First-principles data

RPBE on r²SCAN geometries gives Ag diffusion via vacancies in zirconium diboride (ZrB2) in P6/mmm (substituting for Zr, as a complex with a vacant Zr site) (remark: not checked against measurements; activation energies built on it missed their lab check) an activation energy for migration within the (001) plane of 4.57 eV, an upper limit on the migration energy for diffusion in all three dimensions of 7.95 eV and an energy of the highest solute–vacancy exchange transition state above the lowest-energy solute–vacancy pair of 0.68 eV.
ωB97X-D3(BJ) gives the gas-phase reaction of Pt(acac)2 with SiH2Cl2 to form Pt(SiHCl2)(acac) and acetylacetone (Hacac) (Hacac: acetylacetone (enol), acac: acetylacetonate) (remark: an atom bridges the metal and another atom in the product) a d(Pt–Si) of the new bond in the first product of 2.19 Å, a Pt–Si Mayer bond order in the first product (new bond) of 1.23 and a Hirshfeld atomic charge of platinum in product 1 of 0.20 e.
HSE06 on r²SCAN geometries predicts that lithium interstitial at the Ga-core 90-degree Shockley partial in gallium arsenide (GaAs) in F-43m (Burgers vector 1/6⟨112⟩, line along ⟨110⟩, glide plane (111), core structure: glide set, with the double-period reconstruction, one defect per 16.0 Å of line) (remark: the same calculation in r2SCAN missed its lab check in Si; includes the potential of a charged line, which depends on the cell) has a defect–dislocation interaction energy, attraction counted as positive, Fermi energy 0.45 eV above the valence band edge of 0.59 eV and a defect–dislocation interaction energy, attraction counted as positive, Fermi energy 1.19 eV above the valence band edge of 0.59 eV.
r²SCAN-D4/SMD//B3LYP-D4 gives the aqueous cleavage of the Ge-O bond of Ge(OH)3-OGe(OH)3 (a cluster model of GeO2) by F⁻ (6 further explicit waters, etchant at 1 mol/L, associative path) (remark: this method missed its lab check) an overall free-energy barrier ΔG‡ (25 °C, largest climb from the reactants or any earlier minimum) of 48.1 kJ/mol and a log10(k_Eyring/s⁻¹) per bond at 25 °C with 1 mol/L etchant of 4.4.
r²SCAN molecular dynamics gives a recoiling N atom in BN in F-43m (bonded to 4 B, 184-atom cell at 0 K, kicked about 3° off [110], 33° from pointing at a bonded neighbour, on a line that passes 0.1 Å from the N atom 2.5 Å ahead) (remark: not checked against measurements; from the kinematics of one head-on collision with a free atom) a minimum hydrogen ion kinetic energy to reach the recoil threshold for any stable defect of 113 eV, a minimum helium ion kinetic energy to reach the recoil threshold for any stable defect of 41.1 eV, a minimum boron ion kinetic energy to reach the recoil threshold for any stable defect of 28.9 eV, a minimum fluorine ion kinetic energy to reach the recoil threshold for any stable defect of 29.1 eV, a minimum argon ion kinetic energy to reach the recoil threshold for any stable defect of 36.9 eV and a minimum arsenic ion kinetic energy to reach the recoil threshold for any stable defect of 53.5 eV.
HISS predicts that H interstitial in amorphous In-Sn-O (In:Sn = 1:1) (mean value over the sites) (remark: a learned potential made the glass; not checked against measurements; in r2SCAN it would probably ionise first at some sites; a larger cell would probably lower r2SCAN's barrier at some sites) has a minimum single-hop migration barrier of H among metal sites, q = -1 of 0.89 eV.
r²SCAN+rVV10 predicts that one Zr atom on free-standing monolayer 1T-ZrS2 with one S vacancy in the upper face (at the transition state for passing through) has a height above the mid-plane of the sheet of -1.62 Å, a q_Bader(Zr) of 1.52 e, a minimum Zr–S separation of 2.40 Å, a shortest Zr–Zr interatomic distance of 3.10 Å and a distortion energy of the sheet of 3.98 eV.
r²SCAN ΔSCF gives a La_Al-Si_Al pair in alpha-alumina in R-3c (charge -1, atom: O with 1 Si at 1.69 Å, 2 Al at 1.87 to 2.01 Å and 1 La at 2.42 Å, 1.7 Å from the defect) (remark: such values missed their lab check) an O 1s binding energy shift with respect to the pristine bulk of -0.02 eV, an initial-state contribution to the O 1s core-level shift relative to the perfect crystal of 0.26 eV and a core-hole screening component of the oxygen 1s XPS chemical shift vs. the defect-free crystal of -0.28 eV.
r²SCAN+rVV10 gives S-covered CoSi2(111), Si-Co-Si trilayer terminated (3.6 S per nm², starting from the bare surface) (simulation cell with a 1.10 nm² cross-section parallel to the surface) (remark: a rebuilt layer, which a real surface needn't reach) a n_bb,broken per simulation cell of 3.
ωB97M-V/C-PCM//B3LYP-D4 gives aqueous-phase scission of the silicon–oxygen bond in Si(OSiH3)2(OCH3)-OSiH3 (a molecular model for SiO2) by H3PO4 (1 M etchant, 3 more waters treated explicitly, associative channel) (remark: this method missed its lab check) a Gibbs free energy change from the separated reactants to the product complex at 25 °C of 25.5 kJ/mol.
HISS predicts that a V_N-H_i pair in β-silicon nitride (nitrogen site having 3 silicon neighbours, mean distance 1.73 Å, excess of spin-up over spin-down worth 0 μB at charge +2 and 1 μB at charge +1) (remark: one charge is never the lowest (negative U); this method missed its lab check) has a (2+/1+) CTL above the VBM of 2.89 eV and a (2+/1+) CTL below the CBM of 3.74 eV.
r²SCAN+rVV10//rev-vdW-DF2 gives the reaction MoH2Cp2* → MoHCp2* + H* on Mo(321) precovered with 10.8 O per nm² (1.67 nm² of surface per periodic cell) (remark: the same calculation in rev-vdW-DF2 missed its lab check on clean surfaces' barriers; an adsorbate's ring lies on the surface, and has nearly left its metal; an adsorbed state may be short-lived; it may split as it lands; no saddle, as the path falls straight to the products; the top lies below the separated reactants or products) an activation energy along the proposed path, from the adsorbed reactant of -0.04 eV.
PBEsol ΔSCF on r²SCAN+rVV10 geometries gives an O atom (bonded to 2 O) of intact adsorbed O3 on bare Co(0001) surface (at a coverage of 1.19/nm²) (remark: at best metastable, as a reacted form is lower) an O 1s binding energy (referenced to the Fermi level, calibrated to one measured line) of 532.80 eV.
HSE06 on r²SCAN geometries predicts that an O atom (bonded to 1 In, 1 Ga and 2 Zn; 3.08 Å from the defect) at an O vacancy with one H 2.9 Å away (charge -1; as H on metal; the missing O was bonded to 2 In, 1 Ga and 1 Zn; the metals nearest to the vacant site are Ga at 1.6 Å, In at 1.9 Å, Zn at 2.3 Å, In at 2.3 Å and Zn at 3.0 Å) in amorphous phase of In-Ga-Zn-O with 2:1:1 cation stoichiometry (remark: such values missed their lab check; a learned potential made the glass; it may ionize in a larger cell; metals trap two of the electrons, and in HSE06 such forms are almost never as stable as charge +1) has a C_Q(¹⁷O) of 2.61 MHz.
r²SCAN+rVV10 gives the 7-cation-layer free-standing (0001) slab of hexagonal wurtzite ZnO (P63mc) (2×2 slab, 2 OH⁻ on the positive face and 2 H⁺ on the negative face, 1 Mg on the Zn sublattice of the middle layers per 36 Å² cell) (remark: not checked against measurements) a solution energy (taking up rock-salt MgO and giving off wurtzite ZnO) of 0.245 eV per Mg.
DD-RSH-CAM predicts that W_i in Bi3SbTe6 in R-3m (alloy with ordered site occupancies) (remark: a lower state may be missing; spin-orbit coupling matters here, and is left out; less sure for a partly filled d or f shell; a charge may not be stable; this method missed its lab check) has a (3+/2+) CTL above the VBM of 0.35 eV, a (3+/2+) CTL below the CBM of 0.22 eV, a (2+/1+) CTL above the VBM of 0.49 eV, a (2+/1+) CTL below the CBM of 0.07 eV, a (1+/0) CTL above the VBM of 0.55 eV and a (1+/0) CTL below the CBM of 0.01 eV.
DFT-r2SCAN gives a Zn atom (bonded to 4 O; 2.80 Å from the defect) at an O vacancy holding two H (charge +2; as one H on metal and a hydroxyl; the missing O was bonded to 2 In and 1 Ga; nearest metals Ga at 1.7 Å, In at 2.3 Å, In at 2.9 Å, In at 3.3 Å and Zn at 3.4 Å) in amorphous phase of In-Ga-Zn-O with 3:1:1 cation stoichiometry (remark: such values missed their lab check; a learned potential made the glass; includes a lasting rearrangement of the glass) a zinc-67 quadrupolar coupling C_Q of 14.9 MHz and an EFG asymmetry parameter η of 0.38.
LAK with a full core hole on r²SCAN geometries predicts that an O atom (neighbours In at 2.07 Å (which has 4 O), Ga at 2.11 Å (6 O), In at 2.17 Å (6 O), In at 2.21 Å (5 O)) in a-InGaO (In:Ga = 3:1) (undefected host, quenched structure no. 7, broadening width 1 eV, energies corrected to reproduce the experimental peak in ZnO) (remark: not checked against measurements; a learned potential made the glass) has a maximum cross-section σ_max of the 1st of 4 O K-edge absorption peaks of 0.88 Mb, a σ_abs at O K-edge peak 2 of 4 of 0.91 Mb, a peak absorption cross section σ_peak at the oxygen K edge (3rd peak out of 4) of 0.71 Mb and an O K-edge XAS peak cross-section (peak 4 of 4) of 0.36 Mb.
DFT-r2SCAN gives Cr migration by the vacancy mechanism in IrO2 in P42/mnm (on Ir's site, paired with a vacancy of Ir) a QTAIM (Bader) net atomic charge of Cr at the saddle point of 2.02 e, a transition-state chromium magnetic moment of 2.07 μB, a saddle-point relaxation volume of 0.8 Å3 and a minimum Cr-O distance at the transition state of 1.79 Å.
r²SCAN+rVV10 gives the reaction P-O + CH3OH → P-OCH3 + H-O of one molecule with one P-O bond in P2O5-SiO2 glass with an atomic ratio Si:P of 8:1 (model composition Si32P4O74) (for cleavage of an individual 1.58 Å P–O bond chosen for a low-lying transition state, target P bearing 4 O, departing O shared by 1 P and 1 Si, bridging angle 137°) (remark: this method missed its lab check on reaction energies; the glass is a bond-switching model) an energy of reaction from the separated gas molecule and glass, negative when energetically favored of -0.37 eV.
r²SCAN ΔSCF on r²SCAN+rVV10 geometries gives a surface O atom (bonded to H and Ga, and to Ga of the adsorbate; 0.3 Å below the adsorbate-free surface's top heavy atom) beside the adsorbed product of the step O-GaEt2* + O3 → O-GaEt(CH2CH2-OOOH)* (earlier: GaEt3 binds at O-H and loses Et as C2H6) on hydroxylated β-Ga2O3(010), with 5.8 terminal OH and 5.8 bridging OH per nm² (coverage 0.73 per nm²) (remark: its lab check passed, but had no case like this; the product may have lower forms) an O 1s core ionization energy (relative to the vacuum level of the surface with no adsorbate, calibrated using one experimental peak) of 537.44 eV, an O 1s core-level shift with respect to the substrate line of 1.70 eV, an initial-state part of BE(O 1s) − BE(substrate O 1s) of 0.83 eV and a screening component of the substrate-referenced oxygen 1s binding-energy shift of 0.87 eV.
DFT-HSE06 gives an O dangling bond (backed by one Si) with added CH3 near the interface of SiO2 on Si(001) (model 2) (3.8 Å into the amorphous SiO2 from interface 2) (remark: one site in one model; its depth differs with its charge; the site was built around H, so may be tight; a lower structure may be missing; not checked against measurements) a passivation reaction energy (negative if exothermic) exchanging atoms with graphite and H2 molecules (Fermi level at mid-gap of Si) of -1.38 eV and a CH4 passivation energy E_pass with 1/2 H2 evolved (E_F = E_v + E_g/2 of Si, exothermic if negative) of -0.01 eV.
DLPNO-CCSD(T)/CBS//B3LYP-D4 plus ωB97M-V/SMD solvation predicts that the Al(OH)2(H2O)-PH2 + H2O2 reaction in water (Al–P bond oxidation, cluster model of AlP) (3 additional explicit water molecules, 1 M etchant, stepwise oxidation) (remark: this method missed its lab check; the change with temperature is unreliable; B3LYP-D4 and ωB97M-V disagree, so the saddle may be misplaced; the metal has fewer neighbors than in many solids, so may react far more easily than its film; the metal may hold too few waters; ωB97M-V's barriers on metals are below measured ones) has a log10(k_Eyring/s⁻¹) per bond at 80 °C with 1 mol/L etchant of 3.8.
G0W0@ωB97X-D3(BJ)//ωB97X-D3(BJ) gives gaseous HO2 (name: hydroperoxyl radical) (remark: not checked against measurements) a binding energy of occupied level 1, counted from the highest, with levels of like energy grouped of 11.6 eV, a binding energy of occupied level 2, counted from the highest, with levels of like energy grouped of 12.2 eV, a binding energy of occupied level 3, counted from the highest, with levels of like energy grouped of 15.3 eV, a binding energy of occupied level 4, counted from the highest, with levels of like energy grouped of 16.9 eV, a binding energy of occupied level 5, counted from the highest, with levels of like energy grouped of 17.5 eV and a binding energy of occupied level 6, counted from the highest, with levels of like energy grouped of 19.3 eV.
G0W0@ωB97X-D3(BJ)//ωB97X-D3(BJ) gives gaseous Cu(OH)(Me-amd) (name: (N,N'-dimethylacetamidinato)(hydroxo)copper) (remark: not checked against measurements) a binding energy of occupied level 7, counted from the highest, with levels of like energy grouped of 10.8 eV, a binding energy of occupied level 8, counted from the highest, with levels of like energy grouped of 10.9 eV, a binding energy of occupied level 9, counted from the highest, with levels of like energy grouped of 11.0 eV, a binding energy of occupied level 10, counted from the highest, with levels of like energy grouped of 11.3 eV, a binding energy of occupied level 11, counted from the highest, with levels of like energy grouped of 11.5 eV and a binding energy of occupied level 12, counted from the highest, with levels of like energy grouped of 11.7 eV.
RPBE//rev-vdW-DF2 predicts that Al(CH3)2F* → Al(CH3)F* + CH3* on Al/Ru-terminated RuAl(110) (remark: this method puts whole depositions too far uphill) has a reaction energy at infinite separation of the adsorbed species of -0.04 eV.
HISS + transition-state theory with r²SCAN prefactors predicts that H interstitial in amorphous In-Si-O (In:Si = 14:1) (sample mean) (remark: a learned potential made the glass; the activation energy is too high, to judge by measurements on In-Ga-Zn oxides) has an activation energy of the defect's diffusivity at charge +1, 100 to 400 °C of 1.31 eV.
HISS predicts that interstitial O near the interface of amorphous La2O3 on amorphous SiO2 (1.8 Å into the amorphous La2O3 from interface 1, bonded to 4 La at charge +2, bonded to 4 La at charge -2, Fermi level at the VBM of amorphous La2O3, against O2 molecules) (remark: one site in one model; the defect moves or rebonds away from this site; not converged with the cell's size; not checked against measurements) has a ΔE_f, charge state +1 of -1.72 eV and a ΔE_f, charge state 0 of -0.52 eV.
PBEsol on r²SCAN geometries predicts that substitutional K on the Ru site in amorphous Ru80P20 (averaged over the different sites) (remark: not checked against measurements; a learned potential made the glass) has an E_sub with μ_K and μ_Ru set to the bulk elements of 4.23 eV.
RPBE ΔSCF on r²SCAN+rVV10 geometries gives an N atom (bonded to 2 C and Si; one of 3 alike) of intact adsorbed SiH(NMe2)3 on bare Cu(111) surface (at a coverage of 1.14/nm²) (remark: not checked against measurements; the hole is probably overscreened in this small cell) a chemical shift ΔE_b of the N 1s core level, vacuum-referenced by adding the adsorbate-free surface's work function, relative to N bound to 2 C and Si in an isolated HSi(NMe2)3 molecule of -0.17 eV.
DD-r²SCAN predicts that an Au_Si-Se_Si pair in diamond cubic silicon (N↑ − N↓ equivalent to 2 μB at q = +1 and 1 μB at q = 0) (remark: the spin is unsure; such values missed their lab check) has a reorganization energy in charge state +1, from the optimized geometry of charge state 0 of 0.16 eV, a Huang–Rhys factor in charge state +1, starting from the geometry of charge state 0 of 11, an effective vibrational energy ħΩ of the charge +1 state along the +1/0 configuration coordinate of 15 meV, a reorganization energy in charge state 0, from the optimized geometry of charge state +1 of 0.15 eV, a Huang–Rhys factor in charge state 0, starting from the geometry of charge state +1 of 11 and an effective vibrational energy ħΩ of the charge 0 state along the +1/0 configuration coordinate of 14 meV.
DFT-r2SCAN predicts that an added N atom (bonded to 3 Ti at 2.08 to 2.12 Å and 1 Zr at 2.10 Å; 1.3 Å outside the electrode's outer plane that the polarization points away from) at N on O's site (1.3 Å outside the electrode's outer plane that the polarization points away from) in a stack of orthorhombic Hf0.5Zr0.5O2 between TiN(111) electrodes with 5.6 more O per nm² (remark: one small model of the interface; the oxide has a head-to-head domain wall) has a ground-state Bader charge of N of -1.74 e.